Calculated properties

When GeI4 adsorbed on α-cristobalite SiO2(101) with 4.9 single silanols per nm² (coverage 0.61 per nm², intact) is calculated with r2SCAN+rVV10 (remark: this method missed its lab check), the adsorption energy, defined as E(adsorbate/surface) − E(surface) − E(free adsorbate) is -0.67 eV. When enolic acetylacetone (acacH) on clean Cu(111) (coverage 1.14 per nm², intact) is calculated with r2SCAN+rVV10 (remark: this method missed its lab check), the adsorption energy, defined as E(adsorbate/surface) − E(surface) − E(free adsorbate) is -0.81 eV. We ran ωB97M-V//r2SCAN+rVV10 on ZrCl4 adsorbed on fluorinated monoclinic HfO2(001), with 7.6 bridging F per nm² (coverage 0.95 per nm², intact) (remark: not checked against measurements; one of several forms of this termination; the surface is metastable, as it has a lower form) and found that its adsorption energy, defined as E(adsorbate/surface) − E(surface) − E(free adsorbate) is -2.69 eV. When SiMe3(NMe2) adsorbed on hydroxylated rutile SnO2(110), with 4.7 terminal OH and 4.7 bridging OH per nm² (coverage 0.78 per nm², intact) is calculated with rev-vdW-DF2//r2SCAN+rVV10 (remark: not checked against measurements; depends on the slab's thickness), the adsorption energy, defined as E(adsorbate/surface) − E(surface) − E(free adsorbate) is -0.72 eV. We ran r2SCAN+rVV10 on PCl3 adsorbed on Ir(111)-(2×2)-O with 0.25 ML O in fcc hollows (coverage 0.98 per nm², intact) (remark: not checked against measurements; at best metastable, as a reacted form is lower in r2SCAN+rVV10) and found that its adsorption energy, defined as E(adsorbate/surface) − E(surface) − E(free adsorbate) is -2.33 eV. We ran r2SCAN+rVV10 on atomic F adsorbed on hydroxylated α-Al2O3(0001), with 15.3 bridging OH per nm² (coverage 0.73 per nm²) (remark: not checked against measurements; at best metastable, as a reacted form is lower in r2SCAN+rVV10) and found that its adsorption energy, defined as E(adsorbate/surface) − E(surface) − E(free adsorbate) is -1.38 eV and its adsorption energy using one-half the total energy of free F2 as the zero is -0.52 eV. When CF3COOH adsorbed on the clean, buckled-dimer Si(100)-p(2×2) surface (coverage 0.85 per nm², intact) is calculated with RPBE-D3//r2SCAN+rVV10 (remark: the same calculation in r2SCAN+rVV10 missed its lab check; at best metastable, as a reacted form is lower in r2SCAN+rVV10), the adsorption energy, defined as E(adsorbate/surface) − E(surface) − E(free adsorbate) is -1.35 eV. We ran r2SCAN+rVV10 on Si(nPr)Cl3 adsorbed on bare RuO2(110) (coverage 0.85 per nm², intact) (remark: this method missed its lab check; the slab's magnetism is unchecked; the slab's magnetism is probably much exaggerated; at best metastable, as a reacted form is lower in r2SCAN+rVV10) and found that its adsorption energy, defined as E(adsorbate/surface) − E(surface) − E(free adsorbate) is -1.56 eV.